First-principles data

formula & symmetry & case & theory & remark & result \\
\hline
SrAc2S2H4 & #139 & - & r2SCAN+SOC & - & average electron effective mass 0.85 m_0 \\
Ca2RhN2(001) surface & #139 & t_film = 12.2 Å & r²SCAN & - & surface energy γ 0.89 J/m^2 \\
Lu2Si2O7 & #12 & silicon-site niobium, 1 out of 6 & HLE16 & - & net spin magnetisation per cell 1 μB; highest spin magnetic moment among all atomic sites 0.814 μB \\
Ag12InAl3 & #123 & neutral vacancy on the silver sublattice (site 2 of 5), 32-atom cell, μ_i = μ_i(pure element) & AM05 & doubtful: it includes the strain energy of another functional's geometry & E_f 1.13 eV \\